Simulation summary

La2ScAlO6 (No. 14) was studied in r2SCAN meta-GGA, where its aluminum 3p occupation number per atom equals 0.6, its centroid of the occupied Al 3p PDOS (E_VBM = 0) equals -3.33 eV, its oxygen 2p occupation number per atom equals 4.9 and its centroid of the occupied O 2p PDOS (E_VBM = 0) equals -1.80 eV.
Within r²SCAN+rVV10, CuC8H16S4I (No. 79) is found to have an iodine 5p occupation number per atom of 5.6 and a centroid of the occupied I 5p PDOS (E_VBM = 0) of -2.09 eV.
C5H6OS (No. 14) was studied in r²SCAN+rVV10, where its sulfur 3p occupation number per atom equals 3.8 and its centroid of the occupied S 3p PDOS (E_VBM = 0) equals -3.54 eV.
Within r²SCAN+U, CdZnNi2F8 (Cmmm) is found to have a fluorine 2p occupation number per atom of 5.8 and a centroid of the occupied F 2p PDOS (E_VBM = 0) of -2.99 eV.
Within r2SCAN meta-GGA, Sc2Ti3TaN6 (C2/m) is found to have a nitrogen 2p occupation number per atom of 4.2 and a N 2p-band center vs. E_F (occupied states) of -5.33 eV.
Within r2SCAN meta-GGA, La3Ni2Ru (P4/mmm) is found to have a lanthanum 5d occupation number per atom of 2.3, a La 5d-band center vs. E_F (occupied states) of -2.26 eV, a lanthanum 4f occupation number per atom of 0.2, a La 4f-band center vs. E_F (occupied states) of -1.60 eV, a nickel 3d occupation number per atom of 8.9 and a Ni 3d-band center vs. E_F (occupied states) of -1.68 eV.
FrRbTiSe3 (No. 12) was studied in r²SCAN+rVV10, where its rubidium 4p occupation number per atom equals 6.0, its centroid of the occupied Rb 4p PDOS (E_VBM = 0) equals -10.11 eV, its titanium 3d occupation number per atom equals 2.7, its centroid of the occupied Ti 3d PDOS (E_VBM = 0) equals -1.56 eV, its selenium 4p occupation number per atom equals 4.9 and its centroid of the occupied Se 4p PDOS (E_VBM = 0) equals -1.29 eV.
Within r2SCAN meta-GGA, Zr5Ru6Sn (No. 71) is found to have a tin 5p occupation number per atom of 2.7 and a Sn 5p-band center vs. E_F (occupied states) of -4.21 eV.
Within r2SCAN meta-GGA, SrRh2InSn (No. 129) is found to have a rhodium 4d occupation number per atom of 8.6, a Rh 4d-band center vs. E_F (occupied states) of -2.24 eV, an indium 5s occupation number per atom of 1.2, an In 5s-band center vs. E_F (occupied states) of -5.87 eV, an indium 5p occupation number per atom of 2.1 and an In 5p-band center vs. E_F (occupied states) of -2.99 eV.
Within r2SCAN meta-GGA, Gd2MgO2Se2 (No. 137) is found to have a gadolinium 5d occupation number per atom of 1.3, a centroid of the occupied Gd 5d PDOS (E_VBM = 0) of -3.29 eV, a gadolinium 4f occupation number per atom of 7.1, a centroid of the occupied Gd 4f PDOS (E_VBM = 0) of -3.65 eV, an oxygen 2p occupation number per atom of 4.8 and a centroid of the occupied O 2p PDOS (E_VBM = 0) of -3.05 eV.
Within r2SCAN meta-GGA, NH4RbSO4 (No. 62) is found to have a rubidium 4p occupation number per atom of 6.0, a centroid of the occupied Rb 4p PDOS (E_VBM = 0) of -8.50 eV, a nitrogen 2p occupation number per atom of 4.2, a centroid of the occupied N 2p PDOS (E_VBM = 0) of -7.03 eV, a hydrogen 1s occupation number per atom of 0.5 and a centroid of the occupied H 1s PDOS (E_VBM = 0) of -7.17 eV.
Within r2SCAN meta-GGA, YZrAl2 (Pmmm) is found to have an yttrium 4d occupation number per atom of 2.2, an Y 4d-band center vs. E_F (occupied states) of -1.93 eV, a zirconium 4d occupation number per atom of 3.2, a Zr 4d-band center vs. E_F (occupied states) of -1.77 eV, an aluminum 3p occupation number per atom of 2.2 and an Al 3p-band center vs. E_F (occupied states) of -2.44 eV.